First-principles data

According to harmonic transition-state theory on rev-vdW-DF2, *Rh(CH2CHCH2)(CO)2 → *Rh(CH2CHCH)(CO)2 + *H on Rh(211) predosed with oxygen to 7.5 atoms nm⁻² (surface cell area 1.07 nm²) (remark: this method missed its lab check on clean surfaces' barriers; the layer rearranges into a higher form than its reference, and a lower one may exist; may be too fast, as any rise to the separated fragments isn't counted) has a log10 of the forward rate constant in s⁻¹ (200 °C) of 7.7, a log10 of the forward rate constant in s⁻¹ (300 °C) of 8.6, a log10 of the forward rate constant in s⁻¹ (400 °C) of 9.3 and a log10 of the reaction probability per collision from the gas (300 °C, if the layer doesn't block it) of 0.0.
According to harmonic transition-state theory on r²SCAN+rVV10//rev-vdW-DF2, the splitting of surface-bound CH3CH2I into surface-bound C2H5 and one iodine adatom on ruthenium (0001) precovered with methylcyclopentadienyl at an areal density of 1.9 nm⁻² (surface cell area 1.59 nm²) (remark: the same calculation in rev-vdW-DF2 missed its lab check on clean surfaces' barriers; further bonds break past the saddle) has a log10 of the forward rate constant in s⁻¹ (200 °C) of 12.0, a log10 of the forward rate constant in s⁻¹ (300 °C) of 12.1, a log10 of the forward rate constant in s⁻¹ (400 °C) of 12.2 and a log10 of the backward rate constant in s⁻¹ (300 °C, per site at unit coverages) of -4.3.
At the harmonic transition-state theory on optB88-vdW//rev-vdW-DF2 level, the reaction Ir(EtCp)(chd)* → Ir(cyclo[CH2CHCHCHCHCH])(EtCp)* + H* on Ir(211) precovered with 1.6 (EtCp) per nm² (1.82 nm² cell, chd: 1,3-cyclohexadiene) (remark: the same calculation in rev-vdW-DF2 missed its lab check on clean surfaces' barriers; an adsorbate's ring lies on the surface, and has nearly left its metal; may be too fast, as any rise to the separated fragments isn't counted) shows a log10 of the forward rate constant in s⁻¹ (200 °C) of 9.1, a log10 of the forward rate constant in s⁻¹ (300 °C) of 9.8 and a log10 of the forward rate constant in s⁻¹ (400 °C) of 10.3.
At the harmonic transition-state theory on rev-vdW-DF2 level, the surface reaction HCOOH* → HCOO* + H* on the (110) face of molybdenum with 1.1 preadsorbed C6H5CH3 per nm² (surface cell area 1.75 nm²) (remark: this method missed its lab check on clean surfaces' barriers) shows a log10 of the forward rate constant in s⁻¹ (200 °C) of 9.1, a log10 of the forward rate constant in s⁻¹ (300 °C) of 9.9, a log10 of the forward rate constant in s⁻¹ (400 °C) of 10.4 and a log10 of the backward rate constant in s⁻¹ (300 °C, per site at unit coverages) of -1.8.